Calculations on the (11-20) VTl2CS surface [P-6m2] (3.5 Å film) with r2SCAN yield an IP of 3.7 eV.
With rVV10, we obtain for a 2D sheet of Ge2SSe [Pmc21] (2 layers) a directional harmonic mean hole mass ⟨1/m_h*⟩⁻¹ of 0.587 m₀.
Calculations on zinc telluride [F-43m] with HSE06@PBE yield a computed band gap E_g of 2.2 eV. When it is measured, the band gap is 2.26 eV (bulk).
Calculations on the (110) surface of rock-salt MgS [Fm-3m] (7.3 Å film) with PW91 yield an IP of 5.3 eV.
With PET-MAD-S 1.6 (machine-learned potential), we obtain for a Cd substitutional on Ga (Cd_Ga) (site 1 of 2) in defect chalcopyrite mercury gallium telluride [I-4] (1 in 10) an energy of substitution of 0.4 eV.
With MEAM (force field), we obtain for the (0001) surface of eta-TiNi3 [P63/mmc] (10.3 Å film) a surface energy γ of 2.1 J/m^2.
With r2SCAN+D3(BJ), we obtain for a sheet of Mo2SSe3 [Pmn21] (1 layer) a formation enthalpy of -0.7 eV per atom.
With r2SCAN, we obtain for a neutral Sn vacancy (V_Sn) in SnInPd [P3m1] (27-atom cell, from the pure elements) (remark: doubtful: it includes the strain energy of another functional's geometry) a ΔE_f of 0.5 eV.